Simulation summary

OFR2 gives Ru substituting for vanadium in cubic trivanadium silicide (1/24 substitution) (remark: doubtful: it includes the strain energy of another functional's geometry) a substitutional energy of -1.00 eV.
DFT-r2SCAN predicts that GaAl3PSb3 (Amm2) has a unit-cell parameter a of 4.233 angstrom, a unit cell dimension b of 8.478 angstrom and a cell length c of 11.97 angstrom.
DFT-r2SCAN gives Si substituting for Ge (site 1 of 8) in Y4FeGe8 (Pmm2) (1/16 substitution) (remark: doubtful: the cells may differ in a second way, such as a distortion that only some of them made, so their differences needn't come from the stated change) a net magnetic moment of the simulation cell (spin only) of 3.466 μ_B and a largest local spin magnetic moment μ_spin of 1.848 μ_B.
r2SCAN+SOC predicts that a neutral W vacancy (next to 8 W) in NbW5Mo2 (I4/mmm) (32-atom cell) has a D(E) averaged from about 0.4 eV below to about 0.4 eV above EF of 0.477 states/eV per atom.
DFT-HSE06 gives a neutral native Ga interstitial in Mg2GaGe (P2_1/m) (32-site supercell) a D(E) averaged from about 0.4 eV below to about 0.4 eV above EF of 0.238 states/eV per atom.
WC predicts that a (110)-oriented MnFe3Ni surface (I4mm) (thickness t = 7.9 Å) has a D(E) averaged from about 0.2 eV below to about 0.2 eV above EF of 1.396 states/eV per atom, a spin polarization ratio near the Fermi energy of -19.01 % and a largest local spin magnetic moment μ_spin of 2.838 μ_B.
r2SCAN+D3(BJ) gives Ti2NbZn3 (P4/mmm) a D(E) averaged from about 0.2 eV below to about 0.2 eV above EF of 0.851 states/eV per atom.
PBEsol+SOC gives NiC2N2Se2 (C2/m) (remark: doubtful: the gap is so narrow that the bands may be crossed or inverted) a calculated band gap of 0.11 eV.
DD-r2SCANH gives B8C4Se3S (C2) a calculated band gap of 1.83 eV.
r2SCAN+D3(BJ) gives a 2D sheet of Ga2S2Te (R-3m) (1 layer thick) a D(E) averaged from about 0.2 eV below to about 0.2 eV above EF of 0.216 states/eV per atom.
HSEsol+SOC predicts that the (11-20) surface of MgScAu2Si2 (P-6m2) (4.2 Å film) has a calculated band gap of 0.00 eV.
DFT-r2SCAN gives neutral antisite Sb on the Zr sublattice (14-fold site) in Zr6IrSb2 (P31m) (27-atom supercell, elemental reference states) a ΔEf of 0.89 eV.
DFT-r2SCAN gives a (100)-oriented RaMnSbF surface (P4/nmm) (thickness t = 6.7 Å) (remark: not the ground state; doubtful) a work function Φ of 2.51 eV.
rMS-RPBEl predicts that a 2D sheet of Sb2S2Te (R-3m) (1 layer thick) has a calculated smallest valence-to-conduction band gap at the same k-point of 1.300 eV.
optPBE-vdW predicts that Ni2In3Au5Ag2 (Imm2) has a D(E) averaged from about 0.4 eV below to about 0.4 eV above EF of 0.447 states/eV per atom.
DFT-PBEsol predicts that a (110)-oriented Hf3Fe2Cu surface (P4/mmm) (thickness t = 4.4 Å) (remark: doubtful) has a D(E) averaged from about 0.2 eV below to about 0.2 eV above EF of 0.840 states/eV per atom.